{"formula": "SiO₂(101) (α-cristobalite, single SiOH: 4.9 nm⁻²)", "case": "Hf atom (in C9H21HfO3; bonded to 3 O, and to 2 O of the surface) of the adsorbed product of the step O-H* + Hf(OiPr)4 → O-Hf(OiPr)3* + iPrOH, coverage 0.61 per nm²", "xc": "r²SCAN ΔSCF on r²SCAN+rVV10 geometries", "remark": "its lab check passed, but had no case like this; its calibration, in a metal, may not carry over; the product may have lower forms; less sure for a transition metal in a compound", "core-level Hf 4f7/2 binding energy (from the vacuum level of the adsorbate-free surface, calibrated to one measured line) [eV]": 21.93}
{"formula": "SiH(NMe2)3 adsorbed on bare amorphous InGaZnO4", "case": "coverage 0.86 per nm², intact", "xc": "RPBE-D3//r²SCAN+rVV10", "remark": "not checked against measurements; one small patch, and a learned potential made the glass; at best metastable, as a reacted form is lower in r2SCAN+rVV10; a bond of the surface opens", "adsorption energy (negative if bound) [eV]": -2.22}
{"formula": "freestanding (010)-oriented HfO₂ thin film 6 cation layers thick, cut from the ferroelectric orthorhombic Pca2_1 phase", "case": "polar axis c, at +3% biaxial strain, bare", "xc": "one-shot HSE06 on r²SCAN+rVV10 orbitals and geometries", "remark": "this method missed its lab check; it may have no barrier to the lower form; only metastable; the k-mesh can miss a band edge", "ionisation energy (from the bulk band edge, mean of both faces) [eV]": 8.76}